At the PBEsol level, the neutral point defect C_Si (site 2 of 3) in moissanite-6H (SiC) (48-atom cell) shows a calculated maximum bandgap in the neighbourhood of the Fermi energy of 1.716 eV and a calculated HOMO-LUMO gap of 1.716 eV. Measurements on undoped SiC (6H, P63mc) find a band gap of 2.9 eV (298 K). At the PBEsol level, K3SbS4 [I-43m] shows a cell length a of 7.670 Å, a volumetric mass density of 2.703 g/cm³, an average distance from each atom to its closest neighbor of 2.654 Å and a min. internuclear distance of 2.365 Å. According to revPBE+D3(BJ), güggenite (Cu₂MgO₃) (remark: doubtful: it includes the strain energy of another functional's geometry) has an enthalpy of formation of -1.17 eV/atom. At the LDA level, a sheet of Ge2SSe [Pmc21] (3 layers) (remark: doubtful) shows an electron affinity of 3.77 eV.